| crystal | symmetry | theory | heat of formation [eV per atom] |
|---|---|---|---|
| Al₃GaN₃Sb | P3m1, no. 156 | RPA@r²SCAN | -1.00 |